DFT results

TaVMoO$_8$ (Cm), -1% uniaxial strain along [001] by GGA-PBEsol -> CBM effective mass 1.11 m_e
HfZrCl$_4$F$_4$ (P2) by DFT-LDA (remark: without LO-TO splitting) -> highest-frequency Γ mode without LO–TO splitting 676 cm-1
ScGa$_2$AlS$_6$ (Cm), at 3 GPa by GGA-PBE (remark: doubtful) -> hole effective mass (harmonic mean over directions) 0.844 m_e
Hg$_4$PbSiP$_4$ (Amm2) by PET-OMAD-S (machine-learned potential) (remark: doubtful: the cell's symmetry or starting geometry may have kept it from a lower structure) -> average volume per atom 23.1 Å³ per atom
rutile SnO2 (P42/mnm), -1.5% uniaxial strain along [100] by HSE06 hybrid DFT -> theoretical direct gap E$_g$,dir 2.875 eV; vs measured: unstrained SnO2 (rutile, P42/mnm): band gap = 3.5 eV
MoMnCdAl9 (P-6m2) by GGA-PBE -> theoretical electronic band gap 0.00 eV
magnesium metastannate (R32), +2.4% uniaxial strain along [11-20] by PBE+D3(BJ) -> theoretical electronic band gap 2.23 eV; vs measured: MgSnO3 (phase not stated): optical gap = 3.38 eV (film, direct allowed, spray-deposited from 1:1 Mg:Sn solution, annealed at 500 C, Tauc plot)
GeSi$_4$C$_4$Sn (R3m), -0.8% biaxial strain in the (0001) plane by SevenNet-0 (machine-learned potential) -> strain energy 1.457 meV per atom, mean in-plane stress σ$_∥$ (positive = tensile) -2.168 GPa